* Mg-doped Pbcn Hf$_{0.75}$Zr$_{0.25}$O$_{2}$ (3.12 cat.% Mg) with compensating O vacancies on 1.56% of O sites, stress-free, one quasi-random Hf23Zr8MgO63 cell: HSE06 on r2SCAN+rVV10 geometries (remark: not checked against measurements) computed band gap (counting any defect levels) 5.5 eV
* a-Ga$_{2}$O$_{3}$, O atom (bonded to 3 Ga; 3.05 Å from the defect) at an O vacancy with one H 2.6 Å away (charge -1; as H on metal; the missing O was bonded to 4 Ga; the metals nearest to the vacant site are Ga at 1.5 Å, Ga at 1.8 Å, Ga at 2.3 Å, Ga at 2.3 Å and Ga at 3.3 Å): LAK on r2SCAN geometries (remark: such values missed their lab check; a learned potential made the glass; metals trap two of the electrons) NQCC C_Q for ¹⁷O 4.58 MHz
* α-GaN, complex of Ca at the Ga position and a Ga vacancy (Ca$_{Ga}$–V$_{Ga}$), net spin 0 μB at charge 0 and 1 μB at charge -1: HISS mass-weighted atomic displacement between the relaxed 0 and -1 charge states 2.21 amu^½ Å, largest shift in atomic position between the relaxed 0 and -1 charge states 0.13 Å
* bare, unpassivated (0001) surface of the α polymorph of Al$_{2}$O$_{3}$, C atom (in C11H10Co2O5; bonded to O and Co; one of 5 alike) of the adsorbed product of the step CCTBA → CO* + C11H10Co2O5* (CCTBA dissociates at its Co-C bond), coverage 0.73 per nm²: r2SCAN+rVV10 (remark: the product may have lower forms) r(C-O) 1.15 Å, r(C-Co) 1.76 Å, vertical distance above the highest heavy atom of the adsorbate-free surface 2.8 Å